| Crystal | Symmetry | Method | Result |
|---|---|---|---|
| monoclinic SrSe2 | No. 15 | r²SCAN+rVV10 shifted to the HSE06 gap | static refractive index n(0) 2.77; clamped-ion dielectric permittivity ε(∞) 7.65; 589 nm refractive index 3.97; Δn(λ → ∞) 1.355; double refraction for 589 nm light 3.401; direct absorption edge (α = 1 μm⁻¹) 1.81 eV |
| trigonal Sc2TeO6 | No. 150 | r²SCAN shifted to the HSE06 gap | static refractive index n(0) 1.94; clamped-ion dielectric permittivity ε(∞) 3.76; 589 nm refractive index 1.97; Δn(λ → ∞) 0.032; double refraction for 589 nm light 0.034; Abbe's number 42 |
| triclinic Co2Li6OF11 | No. 1 | r²SCAN+U shifted to the HSE06 gap | static refractive index n(0) 1.64; clamped-ion dielectric permittivity ε(∞) 2.69; 589 nm refractive index 1.70; Δn(λ → ∞) 0.262; double refraction for 589 nm light 0.329; Abbe's number 14 |
| monoclinic C6H18I6N2Pb | No. 14 | r²SCAN+rVV10 shifted to the HSE06 gap | static refractive index n(0) 2.00; clamped-ion dielectric permittivity ε(∞) 4.00; 589 nm refractive index 2.12; Δn(λ → ∞) 0.127; double refraction for 589 nm light 0.135; Abbe's number 9.8 |
| rhombohedral WLi3F7 | No. 160 | r²SCAN+U shifted to the HSE06 gap | static refractive index n(0) 1.50; clamped-ion dielectric permittivity ε(∞) 2.25; 589 nm refractive index 1.51; Δn(λ → ∞) 0.003; double refraction for 589 nm light 0.002; Abbe's number 58 |
| trigonal Mn2BaCs3F9 | No. 164 | r²SCAN+U shifted to the HSE06 gap | static refractive index n(0) 1.55; clamped-ion dielectric permittivity ε(∞) 2.39; 589 nm refractive index 1.56; Δn(λ → ∞) 0.002; double refraction for 589 nm light 0.002; Abbe's number 75 |
| HfTa(PO4)3 | R3c | r²SCAN shifted to the HSE06 gap | static refractive index n(0) 1.68; clamped-ion dielectric permittivity ε(∞) 2.82; 589 nm refractive index 1.70; Δn(λ → ∞) 0.008; double refraction for 589 nm light 0.008; Abbe's number 41 |
| C10H23NO4 | P-1 | r²SCAN+rVV10 shifted to the HSE06 gap | static refractive index n(0) 1.63; clamped-ion dielectric permittivity ε(∞) 2.67; 589 nm refractive index 1.66; Δn(λ → ∞) 0.154; double refraction for 589 nm light 0.171; Abbe's number 41 |
| triclinic AuCu3S2 | No. 1 | r²SCAN shifted to the HSE06 gap | static refractive index n(0) 3.08; clamped-ion dielectric permittivity ε(∞) 9.48; 589 nm refractive index 3.66; Δn(λ → ∞) 0.537; double refraction for 589 nm light 0.868; direct absorption edge (α = 1 μm⁻¹) 1.77 eV |
| rhombohedral Nb6SrK2Cl18 | No. 148 | r²SCAN shifted to the HSE06 gap | static refractive index n(0) 2.44; clamped-ion dielectric permittivity ε(∞) 5.97; 589 nm refractive index 1.98; Δn(λ → ∞) 0.015; double refraction for 589 nm light 0.112; direct absorption edge (α = 1 μm⁻¹) 1.56 eV |
| triclinic AuRb2Br2Cl2 | No. 2 | r²SCAN+rVV10 shifted to the HSE06 gap | static refractive index n(0) 1.97; clamped-ion dielectric permittivity ε(∞) 3.88; 589 nm refractive index 1.62; Δn(λ → ∞) 0.597; double refraction for 589 nm light 0.383; direct absorption edge (α = 1 μm⁻¹) 1.60 eV |
| rhombohedral NaSn2P3O12 | No. 148 | r²SCAN shifted to the HSE06 gap | static refractive index n(0) 1.60; clamped-ion dielectric permittivity ε(∞) 2.57; 589 nm refractive index 1.62; Δn(λ → ∞) 0.008; double refraction for 589 nm light 0.007; Abbe's number 67 |